Computed values

Formula, Symmetry, System, Method, Remark, Result
Al2O3 on the As-terminated (001) face of In0.5Ga0.5As, -, "As atom (bonded to 1 S at 2.39 Å, 1 Ga at 2.60 Å and 1 In at 2.69 Å; bonded to the added S; 0.9 Å into the In0.5Ga0.5As from the interface) at an As dangling bond (backed by one As, one Ga and one In) with S in place of the As (charge 0; 1.3 Å into the In0.5Ga0.5As from the interface) in a stack", PBEsol ΔSCF on HSE06 geometries, atoms' shifts narrowly missed their lab check; one small model of the interface; the alloy is an ordered stand-in, "ΔBE (As 3d, same atom, with defect minus without) 0.30 eV; initial-state contribution to the As 3d core-level shift relative to the same atom without the defect 0.32 eV; screening part of the defect-induced As 3d core-level shift (same atom, with vs. without the defect) -0.02 eV"
zinc-blende GaAs, F-43m, "C–Sn complex (C_As–Sn_Ga), charge 0, atom: As with 3 Ga at 2.46 to 2.48 Å and 1 Sn at 2.64 Å, 2.6 Å from the defect", HSE06 ΔSCF on r2SCAN geometries, such values missed their lab check; one k-point can split like atoms by about 0.3 eV, As 3d binding energy shift with respect to the pristine bulk 0.18 eV